Simulation summary

Au3 Nb1 Te4 in P-3m1, No. 164
functional: r2SCAN+rVV10
density ρ: 9.80 g/cm³
formation energy ΔE_cp relative to the most competing phases: 143 meV per atom
cohesive energy per atom: 3.63 eV per atom
density of states at the Fermi energy: 0.52 per eV per atom

Li1 O6 V3 in P1, No. 1
functional: r2SCAN+U
formation energy: -2.46 eV per atom

CrOBr (chromium oxybromide) in Pmmn, No. 59
functional: r2SCAN+rVV10
bulk modulus B_0: 50 GPa

As1 B1 O6 Ti1 in P2, No. 3
functional: HSE06
calculated VBM–CBM gap: 5.66 eV